PET-MAD-S 1.6 (machine-learned potential) run on Na2CaBe2F8 (space group R-3m, #166) finished: bulk modulus = 62 GPa
PET-MAD-S 1.6 (machine-learned potential) run on Cd4Cu3 (space group I4/mmm, #139) finished: bulk modulus = 82 GPa
EAM (force field) run on Co7Ni2Cu (space group P3m1, #156) finished: bulk modulus = 174 GPa
EAM (force field) run on Ti2FePt9 (space group P4/mmm, #123) (remark: not the ground state) finished: bulk modulus = 239 GPa
DFT (PBEsol) run on K2Cd (space group P6/mmm, #191) finished: bulk modulus = 8 GPa
DFT (PBEsol) run on ScAgTe2 (space group P3m1, #156) finished: bulk modulus = 55 GPa
rVV10 run on MnCo3 (space group P-6m2, #187) (remark: doubtful) finished: bulk modulus = 213 GPa
Stillinger-Weber (force field) run on Cd3ZnTe4 (space group R3m, #160) finished: bulk modulus = 46 GPa
DFT (PBEsol) run on Zr2Sn (space group P63/mmc), on the lattice of Ti2Sn finished: bulk modulus = 238 GPa
SevenNet-0 (machine-learned potential) run on Li2CdSnS4 (space group I-42m, #121) finished: bulk modulus = 34 GPa
MACE-MPA-0 (machine-learned potential) run on MgSc4Ir2 (space group R-3m, #166) finished: bulk modulus = 95 GPa
SevenNet-0+D3(BJ) (machine-learned potential) run on CdInAsTe (space group R3m, #160) finished: bulk modulus = 42 GPa
PET-OMAD-S+D3(BJ) (machine-learned potential) run on ZrTiSnS6 (space group R-3, #148), R-3 ordering, 100% unlike pairs (remark: doubtful: it relaxed to a cell whose proportions differ from the given one's by over 8%) finished: bulk modulus = 48 GPa
DFT (PBEsol) run on Cu2NiAl3 (space group P4/mmm, #123) finished: bulk modulus = 145 GPa
PET-OMat-S (machine-learned potential) run on Li3AgLu4Se8 (space group P-3m1, #164) finished: bulk modulus = 45 GPa
MACE-MPA-0 (machine-learned potential) run on In4STe5 (space group C2/m, #12) finished: bulk modulus = 17 GPa
MACE-MPA-0 (machine-learned potential) run on ZrCo7 (space group P-6m2, #187) finished: bulk modulus = 185 GPa
MACE-MPA-0 (machine-learned potential) run on Mn2CoMg (space group F-43m, #216) (remark: not the ground state) finished: bulk modulus = 106 GPa
hybrid DFT (HSE06) run on PtPdGeSi (space group P4mm, #99) finished: bulk modulus = 167 GPa
DFT (PBEsol) run on K2TlInSb2 (space group Cm, #8) finished: bulk modulus = 20 GPa
DFT (PBEsol) run on Ni2CuAl6 (space group Immm) finished: bulk modulus = 115 GPa
DFT (PBEsol) run on HfZrIr2Co2Cd2 (space group P-4m2, #115), in the unit cell of HfZrIr2Co2In2 finished: bulk modulus = 173 GPa
PET-OMat-S (machine-learned potential) run on Hf3Ti3CN2 (space group P31m, #157) (remark: doubtful: the cell is unstable against strain in DFT) finished: bulk modulus = 150 GPa
MACE-MPA-0 (machine-learned potential) run on TiGe2SiO8 (space group Cmmm) finished: bulk modulus = 219 GPa
DFT (PBEsol) run on Sn3SeTe2 (space group P-3m1, #164) finished: bulk modulus = 50 GPa
DFT (r2SCAN) run on Hf2AlC (space group P63/mmc), on the lattice of Ta2AlC finished: bulk modulus = 248 GPa
MACE-MPA-0 (machine-learned potential) run on YTiZr6 (space group P-6m2, #187) finished: bulk modulus = 83 GPa
PET-OMat-S (machine-learned potential) run on Hf4Fe3Co (space group Pmmm) finished: bulk modulus = 161 GPa
DFT (r2SCAN) run on Ca2Ni3CuSnSi (space group P3m1, #156), in the unit cell of Ca2Ni3CuSiGe finished: bulk modulus = 91 GPa
SevenNet-l3i5 (machine-learned potential) run on Ca2Ti2O5 (space group P4/mmm, #123) finished: bulk modulus = 129 GPa
DFT (PBEsol) run on Nb5W4Ta (space group P4/mmm, #123) finished: bulk modulus = 235 GPa
DFT (r2SCAN) run on SrAl2S4 (space group I422) finished: bulk modulus = 40 GPa